First-principles data

Within r2SCAN meta-GGA, Ra₂LaPtO₆ [Fm3̄m] is found to have a highest ν_NQR(O) of 1.73 MHz.
Within r²SCAN+rVV10, Fr₂TmAgCl₆ [Fm3̄m] is found to have a highest ν_NQR(Cl) of 6.11 MHz.
W₁₂SiB₆ [Im3̄] was studied in r2SCAN meta-GGA, where its highest ν_NQR(B) equals 0.324 MHz.
Cs2RbCoCl6 [Fm-3m] was studied in r²SCAN+U+rVV10, where its highest ν_NQR(Cl) equals 16.7 MHz.
Rb₂CaGeBr₆ [Fm3̄m] was studied in r²SCAN+rVV10, where its highest ν_NQR(Br) equals 62.1 MHz.
Within r²SCAN+rVV10, Fr2LiGdBr6 [Fm-3m] is found to have a highest ν_NQR(Br) of 35.1 MHz.
Within r²SCAN+rVV10, Li₂TlSbBr₆ [R3̄] is found to have a highest ν_NQR(Sb) of 2.73 MHz, a zz component of the Br electric-field-gradient tensor in its principal axis system of 21.3 ×10²¹ V/m², an asymmetry parameter of the electric field gradient at Br of 0.17, a Br quadrupolar coupling magnitude of 159 MHz and a highest ν_NQR(Br) of 79.9 MHz.
Fr2LiYbI6 [Fm-3m] was studied in r²SCAN+rVV10, where its highest ν_NQR(I) equals 76.9 MHz.
Fr₂LiCeBr₆ [Fm3̄m] was studied in r²SCAN+U, where its highest ν_NQR(Br) equals 29.0 MHz.
Within r2SCAN meta-GGA, CaFe₄As₁₂ [Im3̄] is found to have a highest ν_NQR(As) of 58.3 MHz.
Within r2SCAN meta-GGA, skutterudite BaFe₄Sb₁₂ is found to have a highest ν_NQR(Sb) of 66.6 MHz.
CsLiNbCl₆ [P3̄1c] was studied in r²SCAN+rVV10, where its highest ν_NQR(Cl) equals 8.08 MHz.
Within r2SCAN meta-GGA, K2CeUO6 [Fm-3m] is found to have a highest ν_NQR(O) of 0.296 MHz.
Tl₂AgIrCl₆ [Fm3̄m] was studied in r²SCAN+rVV10, where its highest ν_NQR(Cl) equals 20.5 MHz.
Sr₂Sc₂Si₂O [I4/mmm] was studied in r2SCAN meta-GGA, where its highest ν_NQR(O) equals 0.072 MHz.
Within r2SCAN meta-GGA, SrZn₃Ti₄O₁₂ [Im3̄] is found to have a highest ν_NQR(O) of 0.439 MHz.
Within r²SCAN+rVV10, Cs₂NaYCl₆ [Fm3̄m] is found to have a highest ν_NQR(Cl) of 3.20 MHz.
Within r²SCAN+rVV10, RbLiTiCl₆ [P312] is found to have a highest ν_NQR(Cl) of 8.51 MHz.
Fr₂LiGdI₆ [Fm3̄m] was studied in r²SCAN+rVV10, where its highest ν_NQR(I) equals 74.7 MHz.
Within r2SCAN meta-GGA, double perovskite Ba₂ZnOsO₆ is found to have a highest ν_NQR(O) of 1.32 MHz.
Fr₂NaAcBr₆ [Fm3̄m] was studied in r²SCAN+rVV10, where its highest ν_NQR(Br) equals 12.1 MHz.
Sr₂RhHfO₆ [Fm3̄m] was studied in r2SCAN meta-GGA, where its highest ν_NQR(O) equals 1.24 MHz.
Ra₂CeIrO₆ [Fm3̄m] was studied in r2SCAN meta-GGA, where its highest ν_NQR(O) equals 1.26 MHz.
Within r²SCAN+rVV10, Fr2NaLuI6 [Fm-3m] is found to have a highest ν_NQR(I) of 83.9 MHz.